Simulation summary

## LaY$_{4}$Al$_{2}$ in R-3m, #166
r²SCAN results
unscreened Drude plasma energy: 2.19 eV
minimum unscreened plasma energy over polarizations: 1.89 eV
lowest volume plasmon energy E$_{p}$: 12.14 eV
solar absorptance of an opaque sample: 43 %
visible light transmittance of a 10 nm film: 20 %
width of the energy range where the principal components of Re ε differ in sign: 0.00 eV

## K3Ga2As2 in Immm
r2SCAN+rVV10 results
unscreened Drude plasma energy: 1.63 eV
minimum unscreened plasma energy over polarizations: 0.29 eV
lowest volume plasmon energy E$_{p}$: 0.70 eV
onset of interband transitions: 1.88 eV
photon-energy span of the clear window above the plasmon: 1.18 eV
solar absorptance of an opaque sample: 73 %

## Y$_{3}$Ag$_{2}$Al$_{9}$ in Immm, #71
r²SCAN results
unscreened Drude plasma energy: 3.10 eV
minimum unscreened plasma energy over polarizations: 2.53 eV
lowest volume plasmon energy E$_{p}$: 14.39 eV
solar absorptance of an opaque sample: 39 %
visible light transmittance of a 10 nm film: 16 %
width of the energy range where the principal components of Re ε differ in sign: 0.00 eV

## Cu$_{2}$Sn$_{3}$ in P6$_{3}$/mmc, #194
r²SCAN results
unscreened Drude plasma energy: 6.87 eV
minimum unscreened plasma energy over polarizations: 6.75 eV
lowest volume plasmon energy E$_{p}$: 13.84 eV
quasi-static Q$_{LSPR}$ (−ε$_{1}$/ε$_{2}$) at 633 nm: 1.3
solar absorptance of an opaque sample: 20 %
visible light transmittance of a 10 nm film: 18 %